Simulation summary

r2SCAN gives Y5Fe2Te2 (Cmcm) an antiferromagnetic ordering temperature of 321 K, a MFA critical temperature T_c of 767 K, a Curie-Weiss temperature θ_CW of 617 K, a magnon energy bandwidth of 469 meV, a maximum spin wave speed c_max of 21 km s⁻¹ and a smallest spin wave velocity of 16 km s⁻¹.